Simulation summary

1. ScAl (No. 221), freestanding 4.06-nm-thick (110)-oriented thin film, number of atomic layers N = 17: DFT (r2SCAN) optimized spacing between layers 1 and 2, counted from the top surface 2.391 Å, optimized spacing between layers 2 and 3, counted from the top surface 2.440 Å, optimized spacing between layers 3 and 4, counted from the top surface 2.366 Å
2. Pt (No. 225), freestanding 1.13-nm-thick (111)-oriented thin film, 5 atomic planes, ordered array of 7.5 N adatoms per nm² on the upper surface: DFT (PBEsol) (remark: the adsorbed layer is unstable against desorbing as molecules) optimized spacing between layers 1 and 2, counted from the top surface 2.339 Å, optimized spacing between layers 2 and 3, counted from the top surface 2.274 Å, optimized spacing between layers 3 and 4, counted from the top surface 2.256 Å